DFT results

Formula & Symmetry & Functional & Remark & Result & experiment \\
\hline
alpha-Na2MgPb & - & r²SCAN & - & density ρ 4.05 g cm⁻³; cohesive energy of the solid 1.92 eV/atom; density of states at the Fermi level 0.02 per eV per atom & - \\
FeSeS & P2_1/c & HSE06 & - & calculated E_g (direct) 2.37 eV & - \\
Mn(OH)Br & C2/m & r2SCAN+rVV10 & - & V/N 15.3 Å^3/atom & - \\
Na2W4O13 & Cm & HSE06 & - & calculated E_g (direct) 3.60 eV & - \\
CaSmAlO4 & I4mm & HSE06 & 4f levels left out & calculated E_g 4.86 eV & - \\
La2Te3 & R-3m & PBE & - & density ρ 5.15 g cm⁻³; E_hull (compound itself excluded from the hull) 118 meV/atom; cohesive energy of the solid 4.64 eV/atom & La2Te3 (I-43d): cohesive energy 4.76 eV per atom (heats of formation); La2Te3 (Th3P4-defect structure, I-43d): density 6.6 g/cm³ \\
potassium heptafluoroprotactinate(V) & C2/c & r²SCAN & - & ΔH_f -3.77 eV/atom & - \\
fcc nickel & - & PBE & - & largest local moment 0.68 μ_B; saturation magnetization 0.68 T; spin polarization ratio at the Fermi energy (absolute value) 80 %; energy change from FM to the most stable non-FM ordering 55 meV per magnetic atom & ordered moment 0.6 μB (fcc, for Ni, 0 K, neutron diffraction), saturation magnetisation 0.609 T (300 K) \\
K3B6O10Br & R3m & PBE & - & density ρ 2.57 g cm⁻³; cohesive energy of the solid 5.99 eV/atom & - \\
AgMo2F14 & P-1 & r2SCAN+U & the magnetic order is undecided & largest local moment 0.57 μ_B; saturation magnetization 0.05 T; energy change from FM to the most stable non-FM ordering 0.0 meV per magnetic atom & - \\
Bi2Fe4O9 & Pbam & r2SCAN+U & - & density ρ 6.36 g cm⁻³ & density 6530 kg/m³ \\
dysprosium cobalt germanide DyCo2Ge2 & I4/mmm & PBE & 4f moments left out & net magnetization 0.00 μ_B/atom & - \\